First-principles data

MS1 gives BrCl₅Rb₂Ti (space group I4mm, #107) a ΔH_mix relative to Rb₂TiBr₆ (Fm3̄m) and Rb₂TiCl₆ (Fm3̄m) of 2.157 meV/atom.